crystal, symmetry, case, functional, calculated band-gap energy [eV], measured
W5Ir, Cmmm, at 7.5 GPa, PW91, 0.00, -
SnO, Cmc2₁, pressure: 6 GPa, r2SCAN+rVV10, 1.08, SnO (P4/nmm) at ambient pressure: band gap = 0.7 eV